Calculated properties

the gas-phase ligand exchange Rh(CH2CHCH2)3 + SiH2Cl2 → RhH(CH2CHCH2)2 + SiHCl2CH2CHCH2 | PBE0-D3(BJ)//ωB97X-D3(BJ) (remark: not checked against measurements; part of the path wasn't followed, so the barrier may be higher) | enthalpic barrier at 298 K from infinitely separated reactants along the singlet reaction path 63.9 kJ mol⁻¹
gas-phase ligand exchange SiH3N(CH3)2 + Al(N(CH3)2)3 → SiH2(N(CH3)2)2 + AlH(N(CH3)2)2 | PBE0-D3(BJ)//ωB97X-D3(BJ) (remark: not checked against measurements; the saddle lies below the separated products; a lower saddle may exist) | enthalpic barrier at 298 K from infinitely separated reactants along the singlet reaction path -13.2 kJ mol⁻¹
gas-phase reaction ZnH(tBu) → ZnH2 + Me2C=CH2 | ωB97M-V//PBE0-D3(BJ) (remark: not checked against measurements) | ΔH‡_298K for a single step 187.5 kJ mol⁻¹ | Gibbs free energy of activation at 298 K and 1 bar (one step) 185 kJ mol⁻¹ | Gibbs free energy of activation at 500 K and 1 bar (one step) 184 kJ mol⁻¹ | Gibbs free energy of activation at 700 K and 1 bar (one step) 183 kJ mol⁻¹
the gas-phase reaction Ir(hfac)(CO)2 + H2 → IrH(CO)2 + Hhfac, hfac: hexafluoroacetylacetonato | ωB97M-V (remark: not checked against measurements; the saddle lies below the separated products; oxidative addition wasn't searched) | single-step enthalpy barrier at 298 K from separated reactants 108.5 kJ mol⁻¹ | ΔG^‡ at 298 K, 1 bar for one step, referenced to isolated reactants 137 kJ mol⁻¹ | ΔG^‡ at 500 K, 1 bar for one step, referenced to isolated reactants 159 kJ mol⁻¹ | ΔG^‡ at 700 K, 1 bar for one step, referenced to isolated reactants 182 kJ mol⁻¹ | entropy of activation at 298 K and 1 bar (elementary step, from separated reactants) -97 J/(mol K)
gas-phase reaction SiMe3(OMe) + H2O → SiMe2(OH)(OMe) + CH4 | PBE0-D3(BJ) (remark: not checked against measurements; the barrier from the reactants' complex may be much higher) | single-step enthalpy barrier at 298 K from separated reactants 172.7 kJ mol⁻¹ | entropy of activation at 298 K and 1 bar (elementary step, from separated reactants) -155 J/(mol K)
the gas-phase reaction SiH2Cl2 + NH3 → SiH2Cl(NH2) + HCl | CCSD(T)//PBE0-D3(BJ) (remark: not checked against measurements; the barrier from the reactants' complex may be much higher) | single-step enthalpy barrier at 298 K from separated reactants 43.3 kJ mol⁻¹
gas-phase reaction Hf(N(CH3)2)3Cp + SiH3OH → Hf(N(CH3)2)3(OSiH3) + CpH, second reactant: a molecular model of a lone silanol, in its smallest model; surface modeled: silica | PW6B95-D3(BJ)//ωB97X-D3(BJ) (remark: not checked against measurements) | enthalpic barrier at 298 K from infinitely separated reactants along the singlet reaction path 49.4 kJ mol⁻¹
the gas-phase ligand exchange BCl3 + Zn(C2H5)2 → BCl2CH2CH3 + Zn(C2H5)Cl | ωB97M-V//ωB97X-D3(BJ) (remark: not checked against measurements) | enthalpic barrier at 298 K from infinitely separated reactants along the singlet reaction path 13.1 kJ mol⁻¹
the gas-phase silylation Al(N(CH3)2)3 + SiH4 → Al(N(CH3)2)2(SiH3) + HN(CH3)2 | PW6B95-D3(BJ)//ωB97X-D3(BJ) (remark: not checked against measurements) | enthalpic barrier at 298 K from infinitely separated reactants along the singlet reaction path 99.5 kJ mol⁻¹
ligand redistribution SiHCl3(g) + TiCl4(g) → SiCl4(g) + TiHCl3(g) | ωB97M-V//ωB97X-D3(BJ) (remark: not checked against measurements) | enthalpic barrier at 298 K from infinitely separated reactants along the singlet reaction path 125.9 kJ mol⁻¹
gas-phase silylation MoH2Cp2 + SiH4 → MoH2(SiH3)Cp + CpH | PBE0-D3(BJ)//ωB97X-D3(BJ) (remark: not checked against measurements; the saddle lies below the separated products) | H(TS) − H(separated reactants) at 298 K on the triplet (S = 1) surface 195.9 kJ mol⁻¹
gas-phase reaction Mo(CH2CHCH2)4 → Mo(CH2CHCH2)2 + CH2CHCH2CH2CHCH2 | r²SCAN-D4//PBE0-D3(BJ) (remark: the same calculation in ωB97M-V missed its lab check on main-group barriers; the saddle lies below the separated products; the products need a change of spin) | activation enthalpy ΔH‡ at 298 K, one step 128.0 kJ mol⁻¹